DFT results

## Al3InPAsSb2 (space group Cm)
HSE06 results
formation energy: -0.34 eV/atom

## Tl2HfCl2Br4 (space group C2/m)
rev-vdW-DF2 results
volume: 30.5 Å³/atom

## MgMoN2 (space group P63/mmc), +2% uniaxial strain along [0001], other dimensions held
AM05 results
static dielectric constant: 15.7

## Ti4AsPS4 (space group P2/m)
rVV10 results
density of states within about 0.4 eV of the Fermi level: 0.626 states/eV per atom
shear modulus (Hill average): 28.90 GPa
Young's modulus (Hill average): 73.51 GPa
highest zone-centre vibration of the computed cell: 373.9 cm⁻¹
energy of mixing from Ti2PS2 and Ti2AsS2 in the R-3m structure: 3.034 meV/atom
Poisson's ratio (Hill average): 0.272

## MgPd5Te (space group P4/mmm)
PET-OMat-S (machine-learned potential) results
volume: 17.4 Å³/atom

## D022 TaNi3
LDA+SOC results
density of states within about 0.2 eV of the Fermi level: 0.378 states/eV per atom
mean Fermi velocity: 4.327 10⁵ m/s

## GaAl2N3 (space group P3m1), (0001) in-plane biaxial strain of +2%
PBEsol results
remark: without LO-TO splitting
highest zone-center phonon frequency: 757 cm-1

## AlN (space group P4_2/mnm), (110) in-plane biaxial strain of +2%, no out-of-plane cell relaxation
GLLB-SC results
calculated band gap: 5.77 eV
expt.: unstrained AlN (P63mc): band gap 6.3 eV (direct)

## SrMg2BiSb (space group Cmcm)
r2SCAN results
volume: 30.3 Å³/atom

## VW2CN2 (space group C2), P = 5 GPa
HSE06 results
volume: 9.5 Å³/atom

## C2H3AgClN (space group P2_1/m)
evGW0@PBEsol results
calculated smallest direct gap: 5.898 eV

## Li3CuCl4 (space group R3m)
vdW-DF2 results
volume: 21.2 Å³/atom